DFT results

crystal	case	functional	remark	result
adsorbate-free Cu(111)	one impact of a neutral 25 eV Ar atom, normal incidence, impact parameters 1.39 Å and 1.43 Å to two topmost Cu atoms, T = 0 K	r2SCAN molecular dynamics	one trajectory, not a mean	final E_k(remaining atoms) at t = 546 fs 4.01 eV; potential energy change at the end of the simulation (546 fs) 5.92 eV; E_diss (damping into the surrounding solid, end of the 546 fs run) 13.94 eV
Si(111), with one Cl on each top Si atom	one impact of a neutral 25 eV Ar atom, incident along the normal, aimed at a point 0.1 Å from the highest Si atom, on a line that passes 0.10 Å from Cl 2.1 Å above the top and 0.10 Å from Si at the top, slab at 0 K	r2SCAN molecular dynamics	one trajectory, not a mean	final E_k(remaining atoms) at t = 536 fs 1.72 eV; potential energy change at the end of the simulation (536 fs) 8.50 eV; E_diss (damping into the surrounding solid, end of the 536 fs run) 13.48 eV
adsorbate-free Mo(110)	one impact of a neutral 25 eV Ne atom, normal incidence, impact line 0.87 Å from a top Mo atom and 0.84 Å from another Mo atom 2.1 Å below the top, slab at 0 K	r2SCAN molecular dynamics	one trajectory, not a mean	final E_k(remaining atoms) at t = 299 fs 2.82 eV; potential energy change at the end of the simulation (299 fs) 4.77 eV; E_diss (damping into the surrounding solid, end of the 299 fs run) 3.21 eV
rearranged form of amorphous Si3N4 with F and NH	one impact of a neutral 50 eV Ar atom, incident at 55° from the normal, on a line that passes 0.90 Å from H 0.7 Å above the top and 0.89 Å from N at the top, slab at 0 K	r2SCAN molecular dynamics	one trajectory, not a mean; a learned potential made the glass	final E_k(remaining atoms) at t = 310 fs 7.64 eV; potential energy change at the end of the simulation (310 fs) 14.87 eV; E_diss (damping into the surrounding solid, end of the 310 fs run) 17.99 eV
free-standing single-layer hexagonal BN	one impact of a neutral 25 eV F atom, incident along the normal, aimed at a point 0.1 Å from the highest B atom, on a line that passes 0.10 Å from B at the top and 1.38 Å from N at the top, slab at 0 K	r2SCAN molecular dynamics	an atom too slow to escape was removed all the same; one trajectory, not a mean	final E_k(remaining atoms) at t = 595 fs 7.16 eV; potential energy change at the end of the simulation (595 fs) 8.31 eV; E_diss (damping into the surrounding solid, end of the 595 fs run) 9.59 eV
clean MgO(100) surface	one impact of a neutral 35 eV Ar atom, incident along the normal, aimed at a point 0.1 Å from the middle of the widest gap between the top atoms, on a line that passes 1.40 Å from O at the top and 1.45 Å from Mg at the top, slab at 0 K	r2SCAN molecular dynamics	the total energy wasn't well conserved; one trajectory, not a mean	final E_k(remaining atoms) at t = 361 fs 8.99 eV; potential energy change at the end of the simulation (361 fs) 8.48 eV; E_diss (damping into the surrounding solid, end of the 361 fs run) 11.54 eV
fluorinated monoclinic HfO₂(1̄11) with 18.3 × 10¹⁴ F atoms/cm²	one impact of a neutral 25 eV Ar atom, incident along the normal, on a line that passes 1.88 Å from F 1.8 Å above the top and 1.18 Å from F 1.2 Å above the top, slab at 0 K	r2SCAN molecular dynamics	the total energy wasn't well conserved; one trajectory, not a mean	final E_k(remaining atoms) at t = 534 fs 5.82 eV; potential energy change at the end of the simulation (534 fs) 5.88 eV; E_diss (damping into the surrounding solid, end of the 534 fs run) 12.74 eV